Computed values

C16H16N4O [P-1]; r2SCAN + spin-orbit coupling; spin splitting of the valence band: 0.00 meV; α (VB spin splitting): 0.00 eV Å; conduction-band spin splitting: 0.00 meV; k-linear conduction-band spin-splitting coefficient: 0.00 eV Å
AuAsO2 [C2]; r2SCAN + spin-orbit coupling; spin splitting of the valence band: 11 meV; α (VB spin splitting): 0.53 eV Å; conduction-band spin splitting: 17 meV; k-linear conduction-band spin-splitting coefficient: 0.46 eV Å
C10H18AgN3O6 [P-1]; r2SCAN + spin-orbit coupling; spin splitting of the valence band: 0.00 meV; α (VB spin splitting): 0.00 eV Å; conduction-band spin splitting: 0.00 meV; k-linear conduction-band spin-splitting coefficient: 0.00 eV Å
lithium hexafluorostannate [P42/mnm]; r2SCAN + spin-orbit coupling; spin splitting of the valence band: 0.00 meV; α (VB spin splitting): 0.00 eV Å; conduction-band spin splitting: 0.00 meV; k-linear conduction-band spin-splitting coefficient: 0.00 eV Å
RbNaSiF6 [P312]; r2SCAN + spin-orbit coupling; spin splitting of the valence band: 2 meV; conduction-band spin splitting: 0.00 meV
TeSe2 [P1]; r2SCAN + spin-orbit coupling; spin splitting of the valence band: 77 meV; conduction-band spin splitting: 23 meV
C12H4Cl4S4 [P21/c]; r2SCAN + spin-orbit coupling; spin splitting of the valence band: 0.00 meV; α (VB spin splitting): 0.00 eV Å; conduction-band spin splitting: 0.00 meV; k-linear conduction-band spin-splitting coefficient: 0.00 eV Å
LiSr4Si4N8F [P4nc]; r2SCAN + spin-orbit coupling; spin splitting of the valence band: 0.00 meV; conduction-band spin splitting: 0.00 meV
AcMgPbI [R-3m]; r2SCAN + spin-orbit coupling; spin splitting of the valence band: 0.00 meV; α (VB spin splitting): 0.00 eV Å; conduction-band spin splitting: 0.00 meV; k-linear conduction-band spin-splitting coefficient: 0.00 eV Å
AlF3 [Im-3]; r2SCAN + spin-orbit coupling; spin splitting of the valence band: 0.00 meV; α (VB spin splitting): 0.00 eV Å; conduction-band spin splitting: 0.00 meV; k-linear conduction-band spin-splitting coefficient: 0.00 eV Å
Cs3V5O14 [P31m]; r2SCAN + spin-orbit coupling; spin splitting of the valence band: 0.00 meV; conduction-band spin splitting: 0.00 meV
LiSrBiS3 [P21/m]; r2SCAN + spin-orbit coupling; spin splitting of the valence band: 0.00 meV; α (VB spin splitting): 0.00 eV Å; conduction-band spin splitting: 0.00 meV; k-linear conduction-band spin-splitting coefficient: 0.00 eV Å
Cu3Ga3Te4Se2 [Cc]; r2SCAN + spin-orbit coupling; spin splitting of the valence band: 5 meV; α (VB spin splitting): 0.46 eV Å; conduction-band spin splitting: 0.00 meV; k-linear conduction-band spin-splitting coefficient: 0.25 eV Å
K3LiCr2O8 [P-3m1]; r2SCAN + spin-orbit coupling; spin splitting of the valence band: 0.00 meV; α (VB spin splitting): 0.00 eV Å; conduction-band spin splitting: 0.00 meV; k-linear conduction-band spin-splitting coefficient: 0.00 eV Å
Ag2Bi2O2SeS [P4mm]; r2SCAN + spin-orbit coupling; spin splitting of the valence band: 73 meV; conduction-band spin splitting: 0.00 meV; k-linear conduction-band spin-splitting coefficient: 0.14 eV Å
BaSr2TiO5 [Immm]; r2SCAN + spin-orbit coupling; spin splitting of the valence band: 0.00 meV; α (VB spin splitting): 0.00 eV Å; conduction-band spin splitting: 0.00 meV; k-linear conduction-band spin-splitting coefficient: 0.00 eV Å
silicon [C2/m]; r2SCAN + spin-orbit coupling; spin splitting of the valence band: 0.00 meV; α (VB spin splitting): 0.00 eV Å; conduction-band spin splitting: 0.00 meV; k-linear conduction-band spin-splitting coefficient: 0.00 eV Å
BaTiGe2O7 [C2]; r2SCAN + spin-orbit coupling; spin splitting of the valence band: 2 meV; α (VB spin splitting): 0.05 eV Å; conduction-band spin splitting: 0.00 meV
TlAs4O6Br [P6/mmm]; r2SCAN + spin-orbit coupling; spin splitting of the valence band: 0.00 meV; α (VB spin splitting): 0.00 eV Å; conduction-band spin splitting: 0.00 meV; k-linear conduction-band spin-splitting coefficient: 0.00 eV Å
Sr4O(SeO3)Se2 [Pm]; r2SCAN + spin-orbit coupling; spin splitting of the valence band: 8 meV; α (VB spin splitting): 0.06 eV Å; conduction-band spin splitting: 0.00 meV
scandium thiophosphate [P21/c]; r2SCAN + spin-orbit coupling; spin splitting of the valence band: 0.00 meV; α (VB spin splitting): 0.00 eV Å; conduction-band spin splitting: 0.00 meV; k-linear conduction-band spin-splitting coefficient: 0.00 eV Å
Ca4PbSn [P4/mmm]; r2SCAN + spin-orbit coupling; spin splitting of the valence band: 0.00 meV; α (VB spin splitting): 0.00 eV Å; conduction-band spin splitting: 0.00 meV; k-linear conduction-band spin-splitting coefficient: 0.00 eV Å
C12H23NO6 [P1]; r2SCAN + spin-orbit coupling; spin splitting of the valence band: 0.00 meV; conduction-band spin splitting: 0.00 meV
Ca2BiTaO6 [Cmc21]; r2SCAN + spin-orbit coupling; spin splitting of the valence band: 3 meV; conduction-band spin splitting: 73 meV